{"formula": "Ag segregated to a substitutional site at the Σ5 (210)[001] STGB in fcc Cu", "case": "one Ag atom per 0.14 nm² of boundary, pulled along its normal at 0 K with the lateral lattice held, 30-site bicrystal 3.6 Å across at its narrowest with boundaries 12 Å apart", "xc": "RPBE", "remark": "not checked against measurements; usually a few % past an instability", "ideal tensile strength σ_max (peak normal stress) [GPa]": 11.3}